Calculated properties

Al1 Co1 Cu6 (space group R-3m, rhombohedral), (11-20) face, 8.0 Å thick film / HSE06 hybrid DFT (remark: doubtful: it includes the strain energy of another functional's geometry) / surface energy: 1.43 J/m2
B4 Nb3 V1 (space group Pc, monoclinic) / DFT (PBEsol) / volume: 10.7 Å³/atom
La8PtAs3Te4 (space group R-3m), neutral Te interstitial, 32-atom cell, from the pure elements / DFT (PBEsol) / defect formation energy: -1.35 eV
Ba2 O8 Sn3 (space group C2/m, monoclinic), (1 1 0) face, 11.4 Å thick film / optPBE-vdW / electron affinity: 3.08 eV
Fe3In4 (space group C2/m) / DFT (PBEsol) / density: 8.724 g/cm³ / mean distance to the nearest neighbour: 2.615 Å / lattice constant a: 10.46 Å / lattice constant b: 8.356 Å / lattice constant c: 8.406 Å / β of the conventional cell: 103.0 °
Nb2 Tl1 V3 (space group Amm2, orthorhombic) / r2SCAN meta-GGA / density: 9.135 g/cm³ / mean distance to the nearest neighbour: 2.589 Å / lattice constant a: 3.273 Å / lattice constant b: 4.680 Å / lattice constant c: 12.89 Å / mean distance from V to its 2 nearest neighbours: 2.495 Å
As2 Se1 Te2 (space group R-3m, rhombohedral), 2D form, layer number N = 1 / rVV10 / ionization energy: 5.13 eV
Hf1 Pd2 Si2 (space group I4/mmm, tetragonal) / DFT-LDA (remark: doubtful: it includes the strain energy of another functional's geometry) / energy of formation: -0.76 eV/atom
fluorite-type PtSn2, Mo incorporated on the Sn sublattice, 1/16 substitution / BEEF-vdW / density of states within about 0.4 eV of the Fermi level: 0.423 states/eV per atom / spin polarisation near the Fermi level: 8.12 % / net spin moment of the cell: 1.43 μB / largest spin moment on one atom: 1.167 μB
Se4 Sn1 Zn2 (space group I-42m, tetragonal), In incorporated on the Sn sublattice, 1/5 substitution / SevenNet-l3i5 (machine-learned potential) / substitution energy: 0.05 eV
Al1 Au2 Ga1 S4 (space group I222, orthorhombic) / optB88-vdW / volume: 21.9 Å³/atom
Al3 Ge2 Hf3 Pt1 (space group P-62m, hexagonal) / DFT (PBEsol) / volume: 16.9 Å³/atom
potassium calcium bromide (space group R-3, rhombohedral), (10-11) face, 12.5 Å thick film / MS2 (remark: doubtful: it includes the strain energy of another functional's geometry) / surface energy: 0.23 J/m2
Au2 Pd5 V1 (space group I4/mmm, tetragonal), neutral Pd on the vanadium site, 32-atom cell, μ_i = μ_i(pure element) / DFT (PBEsol) (remark: doubtful: it relaxed to a cell whose proportions differ from the given one's by over 8%) / defect formation energy: 0.82 eV
Al1 Pd2 Sc1 Sr1 (space group I-4m2, tetragonal), Ga incorporated on the Al sublattice, 1/5 substitution / r2SCAN meta-GGA / lattice constant a: 4.283 Å / lattice constant c: 11.83 Å / mean distance from the doped site to its 4 nearest neighbours: 2.704 Å / change in volume per atom: -0.247 %
Ac2 S2 Te1 (space group P-3m1, trigonal), (11-20) face, 4.8 Å thick film / TASK / electron affinity: 1.06 eV
Ca3 Rh1 Sr1 (space group P-1, triclinic), neutral missing Rh atom, 30-atom host supercell / BEEF-vdW / density of states within about 0.4 eV of the Fermi level: 0.809 states/eV per atom
Hg2 Se4 Te1 Zn3 (space group R3m, rhombohedral), (0 1 0) face, 8.4 Å thick film / r2SCAN meta-GGA / ionization energy: 5.66 eV
Cd1 Co1 O2 (space group P4/mmm, tetragonal) / WC (remark: doubtful: it includes the strain energy of another functional's geometry) / energy of mixing from CdO and CoO in the Fm-3m structure: 179.4 meV/atom
Ba5 Ca1 (space group P-62m, hexagonal) / r2SCAN meta-GGA / volume: 61.4 Å³/atom
Cd1 K2 N12 (space group C2/m, monoclinic), neutral Cd self-interstitial, 45-atom host supercell / DFT (PBEsol) / calculated widest gap near the Fermi level: 2.694 eV / calculated gap between filled and empty levels: 2.694 eV
At2 Br1, 2D form / r2SCAN meta-GGA / electron affinity: 4.80 eV
Ag4 Ru1 Y5, (101)-cut slab, film thickness ~10 Å, plane indexed on the ordered lattice / r2SCAN meta-GGA / calculated band gap: 0.00 eV
Cu3 Fr1 S2 (space group P-3m1, trigonal), neutral S on the Cu site, 36-atom host supercell / DSH / calculated widest gap near the Fermi level: 2.605 eV / calculated gap between filled and empty levels: 0.040 eV / largest spin moment on one atom: 0.270 μB
Ga3 Ru1 Y1 (space group Pm-3m, cubic), Ge incorporated on the Ga sublattice (14-fold site), 1/18 substitution / r2SCAN meta-GGA / density of states within about 0.4 eV of the Fermi level: 0.376 states/eV per atom
Cd1 Hg1 O3 Zn1 (space group C2/m, monoclinic) / DFT (PBEsol) / density: 8.944 g/cm³ / mean distance to the nearest neighbour: 2.092 Å / lattice constant a: 17.18 Å / lattice constant b: 3.227 Å / lattice constant c: 5.714 Å / β of the conventional cell: 92.15 °
Al5 In1 Sb6 (space group P31m, trigonal) / DFT-LDA (remark: doubtful: it includes the strain energy of another functional's geometry) / energy of mixing from InSb and AlSb in the P63mc structure: 0.702 meV/atom
Cl2 Cs2 F2 Pb1 (space group I4/mmm, tetragonal), (1 0 0) face, 7.3 Å thick film / PET-MAD-S 1.6 (machine-learned potential) / surface energy: 0.25 J/m2
tantalum digermanide (space group P3112, trigonal), neutral missing Ta atom, 27-atom host supercell / r2SCAN meta-GGA / density of states within about 0.4 eV of the Fermi level: 0.309 states/eV per atom
Co4 Rh1 Ta1 (space group F-43m, cubic), Sc incorporated on the Ta sublattice, 1/4 substitution / HSE06 hybrid DFT (remark: doubtful: the cells may be in different spin or electronic states, so their differences needn't come from the stated change) / density of states within about 0.4 eV of the Fermi level: 0.320 states/eV per atom / spin polarisation near the Fermi level: -24.09 % / net spin moment of the cell: 33.84 μB / largest spin moment on one atom: 2.195 μB
Pd1 Ru1 Ti4 (space group P4/mmm, tetragonal), (1 0 1) face, 5.8 Å thick film / r2SCAN meta-GGA / surface energy: 2.40 J/m2
Br6 Cs2 Ir1 Li1 (space group P-3m1, trigonal), Se incorporated on the Br sublattice, 1/18 substitution / r2SCAN+D3(BJ)-ATM / net spin moment of the cell: 1 μB / largest spin moment on one atom: 0.399 μB